First-principles data

With HSE06, we obtain for the oxygen vacancy (V_O) close to the interface of indium-terminated InP(001) with Al$_{2}$O$_{3}$ (5.8 Å into the amorphous Al2O3 from interface 2, the lower cation-terminated (001) face of InP against Al2O3, at a site bonded to 3 Al) (remark: one site in one model; this method missed its lab check; includes rebonding) a position of the vertical 0 → +1 level above the top of the valence band of InP of -0.17 eV, a relaxation energy after the vertical transition from charge 0 to +1 of 1.31 eV and a ΔQ (+1/0) of 3.8 amu^½ Å.